Simulation summary

Compound  Space group  Functional  Remark  Result
Ta3Au2C2(0001) slab  P-3m1, No. 164  RPBE  on (0001), next to Au  barrier to splitting gaseous H2O in RPBE 1.63 eV; transition-state energy for splitting H2O in RPBE 1.63 eV; energy of H2O's fragments side by side in RPBE 1.28 eV
Mo3Ga2C(110) slab  P4132, No. 213  RPBE  on (110), next to Mo  barrier to splitting gaseous H2O in RPBE 0.19 eV; barrier to splitting adsorbed H2O in RPBE 0.77 eV; transition-state energy for splitting H2O in RPBE 0.19 eV; energy of H2O's fragments side by side in RPBE -1.10 eV